According to HSE06, Ce on Al's site in InAl3P4 (space group P-43m) (an ordered alloy) has a r$_{min}$(Ce–P), charge state q = 0 of 2.75 Å and a magnitude of the Ce displacement from its lattice site for defect charge 0 of 0.06 Å.